Computed values

[r2SCAN+rVV10] aniline adsorbed on fluorinated α-Al2O3(1-102), with 8.2 terminal F and 8.2 bridging F per nm², coverage 0.82 per nm², intact (remark: the surface is metastable, as it has a lower form; a bond of the surface opens): substrate deformation energy E_def,sub = 1.38 eV, ΔE_def of the adsorbate = 0.13 eV, interaction energy of adsorbate and substrate frozen in their adsorbed geometries = -3.98 eV, adsorption energy contribution from nonlocal vdW correlation = -0.41 eV
[r2SCAN+rVV10] O2 on (2×2)-reconstructed GaAs(100) with one H per surface As dimer, coverage 0.78 per nm², intact (remark: a bond of the surface opens): substrate deformation energy E_def,sub = 1.97 eV, ΔE_def of the adsorbate = 1.56 eV, interaction energy of adsorbate and substrate frozen in their adsorbed geometries = -4.73 eV, adsorption energy contribution from nonlocal vdW correlation = -0.14 eV, adsorption ΔZPE = 0.05 eV, highest-frequency harmonic mode of the adsorbate = 816 cm^-1
[r2SCAN+rVV10] CO on OCH3-functionalized α-cristobalite SiO2(101) (4.9 OCH3 per nm²), coverage 0.61 per nm², intact (remark: at best metastable, as a reacted form is lower in r2SCAN+rVV10): substrate deformation energy E_def,sub = 0.05 eV, ΔE_def of the adsorbate = 0.00 eV, interaction energy of adsorbate and substrate frozen in their adsorbed geometries = -0.19 eV, adsorption energy contribution from nonlocal vdW correlation = -0.13 eV, adsorption ΔZPE = 0.02 eV, highest-frequency harmonic mode of the adsorbate = 2183 cm^-1
[r2SCAN+rVV10] Ru(EtCp)2 adsorbed on fluorinated monoclinic HfO2(001), with 7.6 bridging F per nm², coverage 0.95 per nm², intact (remark: one of several forms of this termination; the surface is metastable, as it has a lower form): substrate deformation energy E_def,sub = 0.18 eV, ΔE_def of the adsorbate = 0.06 eV, interaction energy of adsorbate and substrate frozen in their adsorbed geometries = -1.20 eV, adsorption energy contribution from nonlocal vdW correlation = -0.65 eV
[r2SCAN+rVV10] SiMe3(NMe2) adsorbed on amorphous Si3N4 with 4.3 F and 4.3 NH per nm², coverage 0.86 per nm², intact (remark: one small patch, and a learned potential made the glass; the surface is metastable, as it has a lower form): substrate deformation energy E_def,sub = 0.04 eV, ΔE_def of the adsorbate = 0.09 eV, interaction energy of adsorbate and substrate frozen in their adsorbed geometries = -0.89 eV, adsorption energy contribution from nonlocal vdW correlation = -0.43 eV
[r2SCAN+rVV10] Si2Cl6 on Si0.5Ge0.5(100) with mixed Si–Ge dimers, OH on the Si end and H on the Ge end, on alternate sides of the row, coverage 0.82 per nm², intact (remark: one random arrangement of the alloy): substrate deformation energy E_def,sub = 0.05 eV, ΔE_def of the adsorbate = 0.12 eV, interaction energy of adsorbate and substrate frozen in their adsorbed geometries = -0.78 eV, adsorption energy contribution from nonlocal vdW correlation = -0.46 eV
[r2SCAN+rVV10] OH adsorption on Si(100)-2×1 with a single Br on each atom of every dimer, coverage 0.85 per nm², intact (remark: a bond of the surface opens): substrate deformation energy E_def,sub = 2.27 eV, ΔE_def of the adsorbate = 0.01 eV, interaction energy of adsorbate and substrate frozen in their adsorbed geometries = -4.86 eV, adsorption energy contribution from nonlocal vdW correlation = -0.14 eV, adsorption ΔZPE = 0.13 eV, highest-frequency harmonic mode of the adsorbate = 3599 cm^-1
[r2SCAN+rVV10] SiH2I2 on pristine hexagonal wurtzite ZnO(10-10), coverage 0.75 per nm², intact (remark: at best metastable, as a reacted form is lower in r2SCAN+rVV10): substrate deformation energy E_def,sub = 0.11 eV, ΔE_def of the adsorbate = 0.03 eV, interaction energy of adsorbate and substrate frozen in their adsorbed geometries = -1.24 eV, adsorption energy contribution from nonlocal vdW correlation = -0.43 eV, adsorption ΔZPE = 0.01 eV, highest-frequency harmonic mode of the adsorbate = 2286 cm^-1
[r2SCAN+rVV10] CF4 adsorbed on hydroxylated bixbyite In2O3(111) with 3.4 × 10¹⁴ bridging OH per cm², coverage 0.56 per nm², intact: substrate deformation energy E_def,sub = 0.00 eV, ΔE_def of the adsorbate = 0.00 eV, interaction energy of adsorbate and substrate frozen in their adsorbed geometries = -0.35 eV, adsorption energy contribution from nonlocal vdW correlation = -0.23 eV, adsorption ΔZPE = 0.01 eV, highest-frequency harmonic mode of the adsorbate = 1249 cm^-1
[r2SCAN+rVV10] N2H4 adsorbed on fluorinated monoclinic ZrO2(-111), with 18.0 F per nm², coverage 0.75 per nm², intact (remark: the surface is metastable, as it has a lower form; a bond of the surface opens): substrate deformation energy E_def,sub = 0.56 eV, ΔE_def of the adsorbate = 0.16 eV, interaction energy of adsorbate and substrate frozen in their adsorbed geometries = -2.24 eV, adsorption energy contribution from nonlocal vdW correlation = -0.25 eV, adsorption ΔZPE = 0.11 eV, highest-frequency harmonic mode of the adsorbate = 3549 cm^-1
[r2SCAN+rVV10] WF6/SrO-terminated tetragonal SrTiO3(001) (clean), coverage 0.83 per nm², intact (remark: the real surface's reconstruction is left out): substrate deformation energy E_def,sub = 1.47 eV, ΔE_def of the adsorbate = 3.65 eV, interaction energy of adsorbate and substrate frozen in their adsorbed geometries = -9.69 eV, adsorption energy contribution from nonlocal vdW correlation = -0.37 eV
[r2SCAN+rVV10] OH on fluorinated tetragonal (anatase) TiO2(001) with terminal F at 4.7 nm⁻², coverage 0.78 per nm², intact (remark: the real surface's reconstruction is left out): substrate deformation energy E_def,sub = 2.25 eV, ΔE_def of the adsorbate = 0.00 eV, interaction energy of adsorbate and substrate frozen in their adsorbed geometries = -3.31 eV, adsorption energy contribution from nonlocal vdW correlation = -0.16 eV, adsorption ΔZPE = 0.13 eV, highest-frequency harmonic mode of the adsorbate = 3706 cm^-1
[r2SCAN+rVV10] CH4 adsorbed on bare TaC(100), coverage 0.78 per nm², intact: substrate deformation energy E_def,sub = 0.01 eV, ΔE_def of the adsorbate = 0.01 eV, interaction energy of adsorbate and substrate frozen in their adsorbed geometries = -0.24 eV, adsorption energy contribution from nonlocal vdW correlation = -0.14 eV, adsorption ΔZPE = 0.02 eV, highest-frequency harmonic mode of the adsorbate = 3149 cm^-1